Calculated properties

Calculations on the (100) facet of WIr intermetallic (space group Pnma, orthorhombic) with r²SCAN yield a surface energy of 3.11 J/m2.
Calculations on the (0001) facet of Tc3Co intermetallic (space group R-3m, rhombohedral) with r²SCAN yield a surface energy of 2.53 J/m2.
With r²SCAN, we obtain for the (331) facet of Ni2NbSn intermetallic (space group Fm-3m, cubic) (no spin) a surface energy of 1.51 J/m2.
Calculations on the (001) facet of NaYIr3Si3 (sodium yttrium iridium silicide) (space group P4/nmm, tetragonal) with r²SCAN yield a surface energy of 0.28 J/m2.